First-principles data

TaSnS4, sheet, +3% biaxial strain in its plane
functional: r²SCAN
work function: 5.7 eV

FeBr2, two-dimensional crystal, under an in-plane biaxial strain of +2%
functional: PBEsol
work function: 5.2 eV

ordered SnSSe0.5Te0.5, two-dimensional crystal
functional: PBE
remark: doubtful
work function: 5.0 eV

WNbTe4, two-dimensional crystal
functional: LDA
work function: 5.2 eV

HfNbSe4, two-dimensional crystal, +1% in-plane uniaxial strain perpendicular to the shortest lattice vector
functional: PBEsol+SOC
work function: 5.0 eV

NiO, two-dimensional crystal, -1.2% in-plane uniaxial strain perpendicular to the shortest lattice vector
functional: PBEsol
work function: 5.0 eV

Ti2MoReSeS7, sheet
functional: PBE
remark: doubtful
work function: 5.8 eV

NbSe2, two-dimensional crystal
functional: PBE
work function: 5.5 eV

TiSeTe, two-dimensional crystal
functional: HSE06
remark: doubtful: this k-mesh is coarse for a metal
work function: 4.7 eV

MnGaAlS4, two-dimensional crystal
functional: PBE
remark: doubtful
work function: 3.6 eV

Pt3Te2, sheet, +1% biaxial strain in its plane
functional: revPBE
work function: 3.9 eV

WZrTe4, two-dimensional crystal
functional: LDA
work function: 5.3 eV